DFT results

Within PBE, ordered Mg₀.₇₅Zn₀.₂₅O (No. 221) is found to have an energy difference ΔE with respect to the Pmmm phase of -0.39 meV/atom.
Within EAM (force field), beta1-AlCu₃ (No. 225) is found to have an energy difference ΔE with respect to the Pmmm phase of 60.21 meV/atom.
PbCsI₂Br perovskite (No. 123) was studied in SCAN (remark: doubtful: it includes the strain energy of another functional's geometry), where its energy difference ΔE with respect to the Pmmm phase equals -17.25 meV/atom.